compound & space group & system & expt. & functional & remark & result \\
\hline
tetragonal Ba4AsTe2I & I4/mmm & - & - & HSE06 hybrid DFT & - & computed lowest direct band-gap energy E_dir 1.473 eV; hole effective mass m_h* harmonically averaged over directions 0.541 m₀ \\
monoclinic CaGa4O7 & C2/c & +1.5% uniaxial deformation along [010] & - & GLLB-SC & - & computed lowest direct band-gap energy E_dir 5.274 eV \\
Ba2ZnF6 & I4/mmm & -3% biaxial strain in the (110) plane & - & DD-RSH-CAM & - & computed lowest direct band-gap energy E_dir 11.24 eV \\
monoclinic Ca2ZnNSb & P21/m & - & - & HSE06 hybrid DFT & - & computed lowest direct band-gap energy E_dir 1.460 eV \\
rhombohedral CaZn3Se3Te & R3m & - & - & PBE0 & - & computed lowest direct band-gap energy E_dir 2.406 eV \\
C10H6S2 & P-1 & - & - & DFT-LDA & - & computed lowest direct band-gap energy E_dir 2.477 eV \\
trigonal TeAsCl & P3m1 & - & - & evGW0@r2SCAN & - & computed lowest direct band-gap energy E_dir 2.041 eV \\
tetragonal RbCuWO4 & I-4 & (001) biaxial strain, ε = +3% & - & HSE06 hybrid DFT & - & computed lowest direct band-gap energy E_dir 3.516 eV; strain energy E_s 3.335 meV atom⁻¹; average in-plane normal stress (+ tensile, − compressive) 1.035 GPa \\
orthorhombic Na2PtS2 & Immm & - & - & optPBE-vdW & - & computed lowest direct band-gap energy E_dir 1.443 eV \\
rutile tin dioxide & - & using the ZrO2 cell parameters & SnO2 (P42/mnm): band gap 3.7 eV (n-type) & GW (G0W0 from PBEsol) & - & computed lowest direct band-gap energy E_dir 1.828 eV \\
monoclinic C6Cl2N2S4 & P21/c & (001) biaxial strain, ε = +2.4% & - & optB88-vdW & - & computed lowest direct band-gap energy E_dir 1.032 eV \\
orthorhombic CsYHgSe3 & Cmcm & +1.5% strain along the [010] axis, no transverse cell relaxation & unstrained CsYHgSe3 (orthorhombic, Cmcm): optical gap 2.54 eV (single crystal, (001) face) & r2SCAN meta-GGA & - & computed lowest direct band-gap energy E_dir 1.817 eV \\
CO2 & Pnma & at 1 GPa & - & HSE06+D3 & - & computed lowest direct band-gap energy E_dir 8.543 eV \\
PbSi4O9 & P-6c2 & - & - & GW (G0W0 from PBEsol) & - & computed lowest direct band-gap energy E_dir 5.203 eV \\
orthorhombic BaSrRhH5 & Imm2 & +1.2% uniaxial deformation along [100] & - & DD-PBE0 & - & computed lowest direct band-gap energy E_dir 1.179 eV \\
monoclinic SrTi3O7 & P21/m & - & - & evGW0@r2SCAN & - & computed lowest direct band-gap energy E_dir 5.184 eV \\
In2Ti2O7 & C2/m & -1% biaxial strain in the (001) plane & - & B1WC & - & computed lowest direct band-gap energy E_dir 4.727 eV \\
monoclinic Ag2SiS3 & P21/c & +3% uniaxial deformation along [010] & - & ωB97X & - & computed lowest direct band-gap energy E_dir 7.430 eV \\
tetragonal AgCdHgBSe4 & I-4 & +1% uniaxial deformation along [100] & - & HSE06 hybrid DFT & - & computed lowest direct band-gap energy E_dir 0.922 eV; strain energy E_s 0.308 meV atom⁻¹; longitudinal stress in uniaxial tension (+) or compression (−) 0.430 GPa \\
orthorhombic Pb2ScBiSn2O9 & Cmmm & - & - & OFR2 & - & computed lowest direct band-gap energy E_dir 2.143 eV \\
triclinic SrSbS4 & P-1 & (001) biaxial strain, ε = -1.5% & - & HSE06 hybrid DFT & - & computed lowest direct band-gap energy E_dir 1.821 eV \\
triclinic Mg3ZnCd2S4Se2 & P1 & - & - & AM05 & - & computed lowest direct band-gap energy E_dir 2.300 eV \\
downeyite (selenium dioxide) & - & -3.6% strain along the [100] axis, no transverse cell relaxation & - & GW (G0W0 from r2SCAN) & - & computed lowest direct band-gap energy E_dir 5.483 eV; 50th-percentile optical transition energy 8.924 eV \\
orthorhombic copper(I) dicyanamide (CuC2N3) & Pnma & - & - & HSE06 hybrid DFT & doubtful: it relaxed to a cell whose proportions differ from the given one's by over 8% & computed lowest direct band-gap energy E_dir 4.728 eV \\